First-principles data

| Formula | Symmetry | System | Theory | Remark | Result | experimental value |
|---|---|---|---|---|---|---|
| (010)-oriented CoFe2 surface | Cmmm | 17.6 Å thick film | DFT-LDA | - | specific surface energy 2.9 J/m^2 | - |
| Sn2PtS4Se2 | C2/m | 2D form, 1 ML | PBE+D3(BJ) | - | ⟨dNN⟩ 2.493 Å; distance between the outermost atomic planes 3.028 Å; unit cell dimension a 3.686 Å; unit cell dimension b 19.04 Å | - |
| TaMoCo2 | Pmmm | - | GGA-PBE | - | DOS near EF (about ±0.2 eV) 0.901 states/eV per atom; avg. Fermi velocity vF 4.113 10⁵ m/s | - |
| (100)-oriented WGeSi surface | I4mm | 6.6 Å thick film | GGA-PBE | - | work function φ 4.8 eV | - |
| (111)-oriented Cu3Ni surface | Pm-3m | 8.2 Å thick film | WC | - | DOS near EF (about ±0.2 eV) 0.508 states/eV per atom | - |
| ZrMoS4 | P-6m2 | neutral antisite Mo on the Zr sublattice (MoZr), 24 atoms per supercell | optB88-vdW | - | DOS near EF (about ±0.4 eV) 0.324 states/eV per atom | - |
| (110)-oriented gallium arsenide surface | - | 18.1 Å thick film | PW91 | - | theoretical Eg 0.9 eV | bulk GaAs (cubic, F-43m): band gap 1.42 eV (direct) |
| (001)-oriented monoclinic cobalt diantimonide surface | - | 8.6 Å thick film | r²SCAN | - | work function φ 4.6 eV | - |
| (10-10)-oriented indium nitride surface | - | 6.1 Å thick film | GGA-PBEsol | - | EA 4.6 eV | InN (P63mc): electron affinity 5.8 eV |
| (001)-oriented RuPd2NiGe2 surface | P-4m2 | 19.2 Å thick film | GGA-PBEsol | - | work function φ 4.8 eV | - |
| (11-20)-oriented B2AsSb surface | R3m | 3.6 Å thick film | GGA-PBE | - | EA 4.1 eV | - |
| La4N2Se3 | Pnnm | (100) surface, 10.8 Å film | HSEsol | - | E_vac − E_VBM 4.9 eV | - |
| CsRbCu2Hf2N4 | I-42m | - | GGA-PBE | - | E_form -0.6 eV/atom | - |
| (010)-oriented ordered Zr1.5Ti0.5N surface | Amm2 | 3.8 Å thick film | GGA-PBEsol | - | work function φ 3.6 eV | - |
| molybdenum ditelluride | - | substitutional Bi impurity at the Te site (BiTe) in a sheet, substituted fraction x = 1/24 | GGA-PBE | - | theoretical width of the largest electronic gap close to EF 1.026 eV; theoretical energy gap between occupied and unoccupied states 0.000 eV | - |
| WRuO4 | - | (010)-cut slab, film thickness ca. 14 Å, Miller indices {110} in the underlying tetragonal lattice, S substitution at the outermost O positions | r²SCAN+SOC | doubtful | work function φ 5.1 eV | - |
| Pd6Si2Ge | P-6 | - | PET-OMat-S (machine-learned potential) | - | G_VRH 49.21 GPa; polycrystalline Young's modulus (Hill) 134.3 GPa; maximum phonon frequency at Γ (simulation cell) 347.2 cm⁻¹; formation energy referenced to the P-62m phases of Pd2Ge and Pd2Si -13.43 meV atom⁻¹ | - |
| (100)-oriented yttrium niobate surface | P21 | 10.2 Å thick film | HSE03 | - | E_vac − E_VBM 7.7 eV | - |
| hexagonal zinc indium sulfide | P63mc | substitutional Fe impurity at the Zn site (FeZn), substituted fraction x = 1/6 | PBE+D3(BJ) | - | substitution energy E_sub 1.0 eV | - |
| marcasite-type RuP2 | Pnnm | - | PET-OMat-S (machine-learned potential) | - | bulk modulus B0 189 GPa | - |
| (110)-oriented ordered HgS0.5Se0.5 surface | Pmc21 | 11.0 Å thick film | GGA-PBEsol | - | ⟨dNN⟩ 2.519 Å; z_max − z_min of the slab's atomic positions 9.155 Å; minimum interatomic distance 2.407 Å | - |
| tin antimonide | - | (100)-cut slab, approximately 15 Å thick | r²SCAN+SOC | - | work function φ 4.3 eV | - |
| VGe2As | R3m | sheet, 2 layers | rev-vdW-DF2 | - | ⟨dNN⟩ 2.501 Å; distance between the outermost atomic planes 10.91 Å; mean interlayer distance 6.683 Å | - |
| (001)-oriented NiCdSb4 surface | P21/c | 9.9 Å thick film | GGA-PBE | - | specific surface energy 0.3 J/m^2 | - |
| IrPtGeSi | P21/m | - | GGA-PBEsol | - | minimum interatomic distance 2.374 Å | - |
| ordered RuGe0.5Si0.5 | P21 | - | GGA-PBE | - | bulk modulus B0 189 GPa | - |
| (11-20)-oriented ordered AlP0.5Sb0.5 surface | R3m | 4.1 Å thick film | GGA-PBEsol | - | theoretical direct gap Eg,dir 1.887 eV | - |
| ScBiSb2Te6 | - | substitutional Pb impurity at the Sb site (PbSb) (site 1 of 2) in a sheet, substituted fraction x = 1/4 | HSE | doubtful | total spin moment per cell 0.499 μ_B; maximum spin magnetic moment on a single atom 0.048 μ_B | - |
| ordered GaP0.5As0.25Sb0.25 | R3m | neutral antisite P on the As sublattice (PAs), relative to the pure elements, supercell of 32 atoms | MACE-MPA-0 (machine-learned potential) | - | energy of formation -0.1 eV | - |
| Ti2CuAl3 | Cm | - | GGA-PBE | - | E_form -0.3 eV/atom | - |
| HfZrN2 | P4/mmm | (110) surface, 9.1 Å film | GGA-PBE | - | ⟨dNN⟩ 2.198 Å; z_max − z_min of the slab's atomic positions 6.979 Å; minimum interatomic distance 2.109 Å | - |
| (100)-oriented TaNbO5 surface | Pmn21 | 7.7 Å thick film | GGA-PBE | - | ⟨dNN⟩ 1.866 Å; z_max − z_min of the slab's atomic positions 6.320 Å; minimum interatomic distance 1.823 Å | - |